DFT results

VPt4Pd2 (space group No. 12), (110)-oriented surface, t_film = 7.0 Å | PBEsol | work function Φ 5.16 eV
Al2AsSb (space group No. 26), (010)-oriented surface, t_film = 7.2 Å | r2SCAN+D3(BJ) (remark: doubtful: it includes the strain energy of another functional's geometry) | E_surf 0.73 J m⁻²
Hf3Sn2Se5Te5 (space group No. 1), neutral hafnium vacancy (site 3 of 3), simulation box of 30 atoms | r2SCAN+D3(BJ) (remark: doubtful: the cell, or its vacuum, may be too small for this result) | electronic DOS in a window of about ±0.4 eV centered on the Fermi energy 0.320 states/eV per atom
YRh2Ga2 (space group No. 129), (100)-oriented surface, t_film = 8.4 Å | HISS | work function Φ 3.94 eV
Cs2SnHg2Te4 (space group No. 12), (010)-oriented surface, t_film = 9.4 Å | WC | E_vac − E_VBM 3.92 eV
CaMnRhP2 (space group I-4m2), (100) surface, 7.9 Å film | r2SCAN (remark: doubtful) | work function Φ 3.95 eV
MgVO2 (space group C2/m), Y substituting for Mg, 1 in 8 | r2SCAN | lattice constant a 5.142 Å | unit-cell parameter b 3.083 Å | c lattice constant 5.292 Å | average bond length at the dopant site (6 nearest neighbors) 2.260 Å | change in cell volume per atom 3.183 %
RbScGeBr6 (space group No. 149), titanium incorporated on the scandium sublattice, 1 of 6 replaced | HSE06 (remark: doubtful) | calculated largest energy gap near the Fermi level 2.536 eV
Zr2NbTe6 (space group No. 12), freestanding sheet, 1 ML | rVV10 | formation energy -0.53 eV atom⁻¹
Zr2PdGa (space group No. 123) | r2SCAN+SOC | formation energy -0.61 eV atom⁻¹
Sc4C2F3 (space group P-3m1), sheet, 2 layers | r2SCAN | electronic DOS in a window of about ±0.2 eV centered on the Fermi energy 0.299 states/eV per atom
V5B2Ge (space group No. 140), neutral oxygen at an interstitial site, relative to the pure elements, supercell of 32 atoms | PBEsol | E_form -2.73 eV
Cs2AgAuCl2Br4 (space group No. 139), (100)-oriented surface, t_film = 11.3 Å | r2SCAN | E_surf 0.16 J m⁻²
MgLaCuGa2 (space group I-4m2), (100) surface, 6.4 Å film | PBEsol | electronic DOS in a window of about ±0.2 eV centered on the Fermi energy 0.713 states/eV per atom
Ru2CuAl3 (space group P4/nmm), (100) surface, 10.6 Å film | HSE06 (remark: doubtful) | electronic DOS in a window of about ±0.2 eV centered on the Fermi energy 0.284 states/eV per atom
Co3Ni2Cu2 (space group No. 160), aluminum incorporated on the cobalt sublattice (next to 9 Co and 3 Ni), 8.33% Al-doped | r2SCAN | electronic DOS in a window of about ±0.4 eV centered on the Fermi energy 0.838 states/eV per atom | near-E_F spin polarization -62.76 % | M_tot per cell 24.25 μ_B | maximum local spin moment 1.950 μ_B